Task: estimate the r²SCAN+D3(BJ) result for a substitutional S impurity at the O site (S_O) (6-fold site) in Sr6NbO8 [I4/mmm, tetragonal] (1/16 substitution).
Answer: density of states within about 0.4 eV of the Fermi level 0.433 states/eV per atom

Q: What does DFT-r2SCAN give for the (100) surface plane of Np2Pd2In [P4/mbm, tetragonal] (3.8 Å slab) (remark: not the ground state)?
A: The surface energy is 1.18 J/m².